Simulation summary

crystal	symmetry	case	theory	remark	¹¹B quadrupolar coupling constant CQ [MHz]	integrated spin magnetization in the atom's Voronoi volume [electrons]
boron nitride	F-43m, #216	O_N–V_N pair, charge +1, spin 1/2, about Cs symmetry, nucleus: B with 4 N at 1.54 to 1.57 Å, 3.92 Å from the atom with the most spin, mean of 2 alike	r2SCAN on HSE06 geometries	this charge is never the stable one	-0.07	0.010